Computed values

With DFT-r2SCAN, we obtain for Ti3WC2As2 (P3m1) (remark: doubtful) a room-temperature resistivity of 40.0 μΩ cm.